- freestanding HfO2 membrane with (100) faces and 6 cation layers, derived from the monoclinic P21/c polymorph, H2O coverage of 4 per 27 Å² on each side: r2SCAN+rVV10 (remark: this method missed its lab check) surface formation energy (mean of both faces, relative to the crystal and free H2O at 0 K) -0.97 J m⁻², ΔE_ads per H2O vs. the bare slab (exothermic if negative) -1.348 eV
- freestanding (211)-oriented antipolar Pbca Hf0.5Zr0.5O2 thin film with a thickness of 3 cation layers, Miller indices referred to a 10.0 × 5.2 × 5.1 Å cell, alternating Hf and Zr planes, clean surface: r2SCAN+rVV10 (remark: not checked against measurements) surface formation energy (mean of both faces) 1.56 J m⁻², energy difference E − E_m (m: bulk monoclinic P21/c phase) 752.8 meV per cation, bulk energy of the parent phase with respect to monoclinic P21/c bulk 21.6 meV per cation, abs(E_vac(top face) − E_vac(bottom face)) 0.01 eV
- Pca2_1 ZrO2 (011) slab in vacuum (4 cation layers), c as the polar axis, uptake of 3 H2O per surface plus transfer of 1 H⁺ from the positive to the negative surface, cell area 38 Å²: HSE06 on r2SCAN+rVV10 geometries (remark: not checked against measurements) surface formation energy (mean of both faces, relative to the crystal and free H2O at 0 K) -0.08 J m⁻², total energy referenced to the bulk monoclinic (P21/c) crystal and isolated H2O molecules at T = 0 K 12.9 meV per cation, bulk energy of the parent phase with respect to monoclinic P21/c bulk 62.7 meV per cation